Calculated properties

| Compound | Symmetry | Case | Method | Remark | Result | experimental value |
|---|---|---|---|---|---|---|
| Ru2Co3Ni2 | R3m, rhombohedral | (11-20) surface, 5.1 Å film | r2SCAN | - | electron work function 4.37 eV | - |
| Ta5NbIn2 | I4/mmm, tetragonal | - | r2SCAN | - | K_0 165 GPa | - |
| CaNbB4 | P6/mmm, hexagonal | - | PBEsol+DMFT | - | largest local d moment surviving at long times in the paramagnet 0.041 μ_B; largest unscreened (instantaneous) d-shell local moment 1.669 μ_B; quasiparticle mass renormalisation 1.028 | - |
| Ti2W2AlC3 | P-6m2 | - | PET-MAD-S 1.6 (machine-learned potential) | - | second-order elastic constant C44 133.9 GPa; isotropic Poisson ratio (VRH) 0.255 | - |
| Mo4S3Se3Te2 | Cm, monoclinic | neutral Mo vacancy (site 1 of 4), 24-atom cell | r2SCAN+D3(BJ) | - | average outward breathing displacement of the defect's nearest neighbours 0.064 Å; maximum change in position of a host atom 0.435 Å | - |
| Mo3Ge2Si4 | I4/mmm, tetragonal | (001) surface, 11.9 Å film | BEEF-vdW | - | calculated electronic band gap 0.00 eV | - |
| Ir2Cu3 | R-3m | (10-11) surface, 9.2 Å film | SOGGA | - | density of electronic states g(E) within roughly 0.2 eV on either side of the Fermi level 0.861 states/eV per atom | - |
| MnFe3Co | Cmmm | - | PBEsol | - | heat of formation 0.02 eV/atom | - |
| Co5Ni2Al5 | C2, monoclinic | neutral Co-on-Al antisite (next to 8 Al, 2 Co and 2 Ni), 36-atom cell, from the pure elements | PBEsol | - | E_f -0.52 eV | - |
| GdInS2 | R-3m, rhombohedral | - | HSE06 | - | calculated electronic band gap 1.33 eV | - |
| rhombohedral BaTiO3 | R3m | Gd substituting for Ti, 1 in 7 | DD-r2SCANH | - | calculated largest eigenvalue gap in the neighborhood of the Fermi level 3.845 eV; calculated HOMO-LUMO gap 0.000 eV; total spin magnetic moment of the cell 6 μ_B; highest spin moment of any atom 6.778 μ_B | undoped BaTiO3 (P4mm): band gap 3.4 eV |
| TiNi2Cu | P4/mmm, tetragonal | neutral Cu-on-Ni antisite, 32-atom cell | r2SCAN | - | density of electronic states g(E) within roughly 0.4 eV on either side of the Fermi level 0.511 states/eV per atom | - |
| LaRhAl5 | P4/mmm, tetragonal | neutral La-on-Rh antisite, 28-atom cell, from the pure elements | PBEsol | doubtful: a label or description may not fit the structure that was computed | E_f 3.75 eV | - |
| Hg2SeTe | Pmn2_1, orthorhombic | - | PBEsol | - | V/N 31.7 Å3/atom | - |
| Ga2Te2S3 | C2/m, monoclinic | - | r2SCAN+D3(BJ) | - | heat of formation -0.41 eV/atom | - |
| Sc6CuTe2 | P-62m, hexagonal | - | HSE06 | - | K_0 76 GPa | - |
| TaRh | Pmma, orthorhombic | - | PBEsol+SOC | - | V/N 15.4 Å3/atom | - |
| Si2C (disilicon carbide) | I4_1/amd, tetragonal | (110) surface, 4.6 Å film | HSE03 | doubtful: it includes the strain energy of another functional's geometry | surface energy γ 2.35 J m⁻² | - |
| Zr4Co7Ge6 | Im-3m, cubic | substitutional In on the Zr site, 1 in 8 | r2SCAN | - | cell length a 7.832 Å; ⟨d⟩ from the doped site to its 12 NNs 2.795 Å; relative change in volume per atom 0.249 % | - |
| Au3Ag4 | Immm, orthorhombic | (010) surface, 4.1 Å film | r2SCAN | doubtful | density of electronic states g(E) within roughly 0.2 eV on either side of the Fermi level 0.303 states/eV per atom | - |
| TiAu3Zn2 | P4/mmm, tetragonal | (110) surface, 6.5 Å film | r2SCAN | - | net magnetization 0.21 μB per atom | - |
| TaFeTe2 | P3m1, trigonal | 2D form, 2 layers | TASK | doubtful | electron work function 3.82 eV | - |
| K2HF | R-3m, rhombohedral | - | HSE06 | - | V/N 20.8 Å3/atom | - |
| MoReSe4 | Pmmn | - | r2SCAN+D3(BJ) | - | density of electronic states g(E) within roughly 0.4 eV on either side of the Fermi level 0.400 states/eV per atom | - |